Calculated properties

wurtzite GaN [P63mc], Ti on Ga's site, charge +1 / r2SCAN (remark: such values missed their lab check, which had only other elements) / initial-state Ga 2p core-level binding-energy shift relative to the perfect crystal, averaged over 12 atoms 3.2 Å from the defect center: 0.49 eV
beta-Ga2O3 [C2/m], Sb on Ga's site, charge 0, on the Ga site with 6 O at 1.94 to 2.07 Å / r2SCAN (remark: such values missed their lab check, which had only other elements) / initial-state Ga 2p core-level binding-energy shift relative to the perfect crystal, averaged over 2 atoms 3.1 Å from the defect center: 0.04 eV / initial-state Ga 2p core-level binding-energy shift relative to the perfect crystal, averaged over 2 atoms 3.2 Å from the defect center: 0.02 eV / initial-state Ga 2p core-level binding-energy shift relative to the perfect crystal, averaged over 2 atoms 3.3 Å from the defect center: 0.13 eV / initial-state ΔBE(Ga 2p) vs. defect-free crystal (single atom at r = 3.4 Å from defect center): -0.04 eV
monoclinic ZnGaInO4 [P2/m, no. 10], oxygen self-interstitial (O_i), row-ordered Ga/Zn, charge state -2 / r2SCAN (remark: such values missed their lab check, which had only other elements) / initial-state ΔBE(Ga 2p) vs. defect-free crystal (single atom at r = 1.9 Å from defect center): -1.03 eV / initial-state ΔBE(Zn 2p) vs. defect-free crystal (single atom at r = 2.0 Å from defect center): -0.91 eV / initial-state ΔBE(Zn 2p) vs. defect-free crystal (single atom at r = 2.1 Å from defect center): -0.99 eV / initial-state ΔBE(Zn 2p) vs. defect-free crystal (single atom at r = 2.2 Å from defect center): -0.90 eV / initial-state ΔBE(Zn 2p) vs. defect-free crystal (single atom at r = 2.5 Å from defect center): -0.83 eV / initial-state ΔBE(Ga 2p) vs. defect-free crystal (single atom at r = 2.6 Å from defect center): -0.75 eV
ZB GaAs, zirconium atom occupying a gallium lattice site (ZrGa), defect charge of +1 / r2SCAN (remark: such values missed their lab check, which had only other elements; one k-point can split like atoms by about 0.3 eV) / initial-state Ga 2p core-level binding-energy shift relative to the perfect crystal, averaged over 12 atoms 4.1 Å from the defect center: 0.28 eV